{"compound": "heavily doped AlAs (F-43m) with 1.56% substitution of As by S ([S] = 3.4×10²⁰ cm⁻³)", "system": "periodic neutral impurities, r2SCAN lattice of the undoped host, spin-orbit coupling neglected", "method": "LAK on r2SCAN geometries", "remark": "the same calculation in HSE06 missed its lab check", "calculated change in the band gap (undoped host with as many electrons in jellium) [eV]": 0.000, "optical effective mass (undoped host with as many electrons in jellium) [m_e]": 0.404, "unscreened plasma energy (undoped host with as many electrons in jellium) [eV]": 1.08}
{"compound": "the gas-phase protolysis Al(OH)2F + H2O → Al(OH)3 + HF", "method": "collision-limit rate theory on PW6B95-D3(BJ)//ωB97X-D3(BJ)", "remark": "the same calculation in ωB97M-V missed its lab check on rates; no saddle was found, and the real rate may be far lower", "log10 of an upper bound on the rate constant in cm³ molecule⁻¹ s⁻¹ (100 °C, high-pressure limit)": -16.5, "log10 of an upper bound on the rate constant in cm³ molecule⁻¹ s⁻¹ (200 °C, high-pressure limit)": -15.1, "log10 of an upper bound on the rate constant in cm³ molecule⁻¹ s⁻¹ (300 °C, high-pressure limit)": -14.2, "log10 of an upper bound on the rate constant in cm³ molecule⁻¹ s⁻¹ (400 °C, high-pressure limit)": -13.5}
{"compound": "reaction Ru(hfac)2(CO)2* + O* → Ru(CF3C(O)CC(CF3)O)(hfac)(CO)2* + OH* on Ru(0001) precovered with 5.0 O per nm²", "system": "1.59 nm² cell, hfac: hexafluoroacetylacetonate", "method": "harmonic transition-state theory on optB88-vdW//rev-vdW-DF2", "remark": "the same calculation in rev-vdW-DF2 missed its lab check on clean surfaces' barriers; may be too fast, as any rise to the separated fragments isn't counted", "log10 of the forward rate constant in s⁻¹ (200 °C, per site at unit coverages)": -6.3, "log10 of the forward rate constant in s⁻¹ (300 °C, per site at unit coverages)": -2.9, "log10 of the forward rate constant in s⁻¹ (400 °C, per site at unit coverages)": -0.4}
{"compound": "amorphous In-Ga-Zn oxide (In:Ga:Zn = 1:4:1)", "system": "O atom (bonded to 1 In, 1 Ga and 1 Zn; 2.68 Å from the defect) at an O vacancy holding one H (charge +1; as H on metal; the missing O was bonded to 1 In, 1 Ga and 2 Zn; nearest metals Zn at 1.9 Å, Zn at 1.9 Å, In at 2.2 Å, Ga at 2.5 Å and Ga at 3.6 Å)", "method": "DFT-r2SCAN", "remark": "such values missed their lab check; a learned potential made the glass", "quadrupole coupling C_Q of ¹⁷O [MHz]": 4.28, "field-gradient asymmetry η": 0.74}
{"compound": "individual tantalum atom adsorbed on the (111) surface of gold under an equibiaxial compressive strain of 1.5%", "method": "r2SCAN+rVV10", "remark": "this method missed its lab check on metal adatoms; one such structure, met by chance", "adsorption energy from the free atom, once it has entered or rearranged the surface [eV]": -6.756}
{"compound": "decomposition of HCN* into CH* and N* over the Mo/Si-terminated (110) facet of MoSi2 in its tetragonal phase", "method": "optB88-vdW//rev-vdW-DF2", "remark": "not checked against measurements", "reaction energy (each species adsorbed separately) [eV]": -1.26}
{"compound": "SiO2(101) (α-cristobalite, 4.9 single silanols/nm²)", "system": "reaction O-Si(SiCl3)Cl2* + NH3 → O-SiCl2(NH2)* + SiHCl3 (co-reactant's ligand exchange; following O-H* + Si2Cl6 → O-Si(SiCl3)Cl2* + HCl; the grafted Si is bonded to one O of the surface; SiCl3 = trichlorosilyl), simulation cell of area 1.63 nm²", "method": "r2SCAN+rVV10", "remark": "not checked against measurements", "adsorption energy before reaction (negative if bound) [eV]": -0.72, "reaction energy (from the separated reactants to the separated products) [eV]": -0.53, "reaction energy (from the separated reactants to the separated products, at the best site found) [eV]": -0.87, "reaction energy (from the separated reactants to the adsorbed products, before desorption) [eV]": -1.05, "desorption energy of the gaseous product [eV]": 0.52}
{"compound": "a-InGaZnO4 functionalized with OH at 6.9 groups/nm²", "system": "C atom (bonded to 3 H and N; one of 2 alike) of intact adsorbed (3-dimethylaminopropyl)dimethylindium, areal coverage of 0.86 per square nanometer", "method": "PBEsol ΔSCF on r2SCAN+rVV10 geometries", "remark": "not checked against measurements; one small patch, and a learned potential made the glass; the surface is metastable, as it has a lower form; partly dissociated, with a bond stretched by over 18%; a bond of the surface opens", "core-level C 1s binding-energy shift (relative to C bonded to 3 H and N in gaseous InMe2(dmp)) [eV]": -1.32}